First-principles data

We ran PBEsol ΔSCF on r2SCAN+rVV10 geometries on a C atom (in C12H29HfO4; bonded to H, O and 2 C; C-O 1.46 Å, C-C 1.51 to 1.52 Å) of reacted Hf(OiPr)4 (turned into C12H29HfO4 (with H from the slab, on O)) on silanol-terminated SiO2 (α-cristobalite, (101) face) with 4.9 single ≡Si–OH sites per nm² (at a coverage of 0.61/nm²) (remark: its lab check passed, but had no case like this; other products may be lower) and found that its C 1s XPS peak position on a binding-energy scale zeroed at the adsorbate-free surface's vacuum level and calibrated with one measured line is 292.03 eV.